Simulation summary

| formula | symmetry | system | method | DOS near EF (about ±0.4 eV) [states/eV per atom] |
|---|---|---|---|---|
| Zr2Hf3CN4 | R3m, no. 160 | neutral C antisite on the N site (C_{N}) (site 2 of 4), 30-atom host supercell | PBEsol | 0.256 |